Within r2SCAN, Cu4Au3Ga4 [P1] is found to have a bare Drude plasma energy of 6.04 eV, a minimum unscreened plasma energy over polarizations of 5.23 eV, a lowest plasmon excitation energy of 13.46 eV, a localized surface plasmon resonance quality factor −ε_1/ε_2 at 633 nm of 1.8, a solar absorptance α_s (opaque) of 22 % and a T_lum (film thickness 10 nm) of 30 %. Within r²SCAN+rVV10, La3CBi [Pnma] is found to have a mean Bader atomic volume of lanthanum of 26.0 Å^3, a mean Bader atomic volume of carbon of 19.9 Å^3 and a mean Bader atomic volume of bismuth of 43.1 Å^3.